Task: estimate the ωB97M-V//r2SCAN+rVV10 result for the reaction O-H* + RuO4 → O-RuO3(OH)* on hydroxylated monoclinic HfO2(-111) surface with 2.3 terminal and 2.3 bridging OH groups per nm² (slab cell with a surface area of 1.31 nm²) (remark: r2SCAN+rVV10 missed its lab check on barriers; a lower path may exist; its electronic state is in doubt; the reference surface relaxed to a lower form; the surface rearranged as it relaxed).
Answer: transition-state energy (relative to the separated reactants) 0.20 eV